DFT results

Formula & Symmetry & Method & Result \\
\hline
W$_3$TcSi$_8$ & P4/mmm & r2SCAN & net magnetic moment μ 0.00 Bohr magnetons per atom \\
LaBiO4 & P2/c & HSE06+D3 & calculated smallest direct gap 2.60 eV; calculated band gap with SOC 2.62 eV; crystal density 7.96 g cm⁻³; formation energy with respect to competing phases 18 meV/atom \\